First-principles data

formula, symmetry, theory, theoretical density [g cm⁻³], atomisation energy per atom [eV atom⁻¹], D(EF) [per eV per atom]
hexagonal LuNi₃Ge₂, No. 191, DFT-PBE, 9.29, 4.82, 0.68